First-principles data

Experiment gives In (I4/mmm) a band gap of 0 eV (a metal, no gap).
Q: What does r2SCAN+rVV10 give for orthorhombic In (Cmcm, No. 63)?
A: The theoretical electronic band gap is 0.0 eV.

Task: estimate the DFT-r2SCAN result for cubic HfCo₅ (F-43m, No. 216).
Answer: formation energy from the elements -0.1 eV per atom

Task: estimate the DFT-r2SCAN result for the (101) surface of Sc7Pd40AlSn8 (I4/mmm).
Answer: surface energy 1.4 J/m2

Q: What does DFT-r2SCAN give for the (31-2) surface of La2O2(CO3) (C2/c)?
A: The surface energy is 0.7 J/m2.

Q: What does DFT-r2SCAN give for Sc4Ir3Cd2 (I4/mmm)?
A: The net magnetization is 0.0 μB/atom.

Q: What does DFT-HSE06 give for monoclinic Ca₄ScGa₃O₁₀ (P2₁/c, No. 14)?
A: The formation energy from the elements is -2.7 eV per atom.

Q: What does DFT-r2SCAN give for trigonal Ni₃Pb₂Sn (P-3m1, No. 164)?
A: The shear modulus G is 12 GPa and the tensile modulus is 32 GPa.

Q: What does DFT-r2SCAN give for orthorhombic Ba₇Al₂Bi(010) surface (Cmc2₁, No. 36)?
A: The adsorption energy of the undissociated N₂ molecule with the r²SCAN meta-GGA is -2.35 eV.

Task: estimate the DFT-r2SCAN result for monoclinic Ag₃₇Bi₂ (C2/m, No. 12).
Answer: density ρ 10.34 g/cc, formation energy with respect to competing phases 25 meV per atom, atomization energy per atom 2.82 eV per atom and total density of states (TDOS) at EF 0.26 per eV per atom

Q: What does r2SCAN+rVV10 give for tetragonal Mg₂₅SnSe₂₇ (I4mm, No. 107)?
A: The compression modulus is 64 GPa.

Task: estimate the DFT-r2SCAN result for orthorhombic Ba₃Sc₂Cu₆In₂O₅ (Pmm2, No. 25).
Answer: V/N 17 A^3/atom

Q: What does DFT-HSE06 give for triclinic GdSnI₈O₂₃Cl (P1, No. 1)?
A: The theoretical electronic band gap is 3.8 eV.

Task: estimate the r2SCAN+U result for triclinic GeV₂MoO₁₀ (P-1, No. 2).
Answer: net magnetization 0.0 μB/atom

Task: estimate the r2SCAN+rVV10 result for triclinic K₆In₂NHS₅ (P1, No. 1) (NM calculation).
Answer: formation energy from the elements -1.1 eV per atom

Q: What does DFT-r2SCAN give for orthorhombic MgMnGa₂N₄(010) surface (Pmn2₁, No. 31)?
A: The work function φ is 4.0 eV.

Q: What does r2SCAN+rVV10 give for monoclinic TaTe₂I₂(101) surface (C2/m, No. 12) (remark: perhaps lowered by a distortion)?
A: The surface energy is 0.2 J/m2.

Q: What does DFT-HSE06 give for rhombohedral CrVO₃ (R3c, No. 161)?
A: The formation energy from the elements is -2.6 eV per atom.

Task: estimate the DFT-r2SCAN result for triclinic CeBiHf₁₀O₂₄ (P1, No. 1).
Answer: density ρ 9.66 g/cc, formation energy with respect to competing phases 48 meV per atom and atomization energy per atom 7.36 eV per atom

Q: What does DFT-r2SCAN give for triclinic Ca₁₂Mg₅AuIr₆O₃₆ (P-1, No. 2) (remark: the magnetic order is undecided)?
A: The net magnetization is 0.1 μB/atom.

Task: estimate the r2SCAN, harmonic result for rhombohedral Li₂MgHf₂N₄ (R-3m, No. 166).
Answer: r2SCAN wavenumber of the lowest Γ-point optical phonon (negative when imaginary) 64 cm-1, highest q = 0 phonon frequency from the analytic part of the r2SCAN dynamical matrix 699 cm-1, lowest phonon frequency at cell-doubling wave vectors from r2SCAN (negative values denote imaginary modes) 48 cm-1, r²SCAN minimum phonon frequency (negative if imaginary, otherwise set to 0) 0 cm-1, highest frequency in the r²SCAN phonon dispersion 714 cm-1 and average phonon frequency (r2SCAN) 395 cm-1

Q: What does DFT-r2SCAN give for BaSi2S5 (Fd-3m)?
A: The formation energy from the elements is -1.3 eV per atom.

Task: estimate the RPBE result for orthorhombic Cr₂MnC₂(001) surface (Pnma, No. 62).
Answer: RPBE-calculated hydrogen adsorption energy ΔE_H* -0.79 eV

Task: estimate the r2SCAN+rVV10 result for trigonal KTi₇C₂₆S₁₄ (P3, No. 143).
Answer: V/N 16 A^3/atom

Q: What does DFT-r2SCAN give for monoclinic TaW₃B₄(112) surface (Cm, No. 8) (remark: on the TaWB2 side of (112), N next to Ta, H to B and Ta)?
A: The r2SCAN NH₃* dissociation barrier is 1.32 eV, the r2SCAN transition-state energy for NH₃ dissociation is -0.12 eV and the NH₃ dissociated-state energy with the fragments next to each other (r2SCAN meta-GGA) is -0.98 eV.